Calculated properties

We ran LDA on Cs2AgBr in P4/mmm and found that its calculated band gap is 0.6 eV.
When ordered Mg0.5Zn0.5Cu in #123 is calculated with PBEsol, the calculated band gap is 0.0 eV.
We ran HSE12s on PdCuIn2 in #225 and found that its calculated band gap is 0.0 eV.
We ran LDA on ordered Sr0.5Ca0.5S in #166 and found that its calculated band gap is 2.0 eV.